Calculated properties

* LiBiS2 in R-3m: G0W0 with the Wannier-Mott model (from r2SCAN) (remark: with the binding by the Wannier-Mott model) computed optical bandgap at the G0W0/BSE level 2.14 eV
* NF3 in R3c, (01-18)-oriented surface: r2SCAN+rVV10 γ_surf 0.1 J/m2
* SnGeO4 in Cmmm, temperature: 300: Boltzmann equation in the hybrid HSE06 Tr(κph)/3 at room temperature at the HSE06 level 33.4 W/(m·K), smallest eigenvalue of κ_lat (HSE06, phonon BTE, T = 300 K) 25.85 W/(m·K), lattice thermal conductivity anisotropy ratio κ_max/κ_min at room temperature (BTE, HSE06) 1.56, mean ratio of phonon linewidth to phonon frequency at room temperature from the Boltzmann equation with HSE06 force constants 1.06 %, HSE06 BTE fraction of phonon thermal conductivity arising from intermode tunneling at room temperature 0.84 %
* YNiAs in P6_3/mmc, (11-28)-oriented surface, non-spin-polarized: DFT-PBEsol work function φ 3.7 eV